## Rh7Al (Fm-3m), -2.25% biaxial strain in the (001) plane, other dimensions held
GFN1-xTB (tight binding) results
E(ε) − E(0): 18.46 meV/atom
mean in-plane stress σ∥ (positive = tensile): -10.82 GPa